| Crystal | System | Theory | Remark | Harm. freq. [cm-1] | Band position with Morse anharmonic correction [cm-1] | Harmonic frequency of the deuterated isotopologue (D replacing H) [cm-1] |
|---|---|---|---|---|---|---|
| hydroxylated (101) face of α-cristobalite SiO2 with 4.9 OH nm⁻² present as single silanols | band of the O-H stretch of OH bonded to Si and Zr (one mode per cell) at the reacting site before the step Zr-O-H* + HfCl4 → Zr-O-HfCl3* + HCl (earlier: ZrCl4 binds at O-H and loses Cl as HCl, then H2O replaces the grafted group's Cl with OH, releasing HCl (three times)), 1.6 nm² cell | r²SCAN+rVV10 | such values missed their lab check in r2SCAN+rVV10 | 3702 | 3511 | 2694 |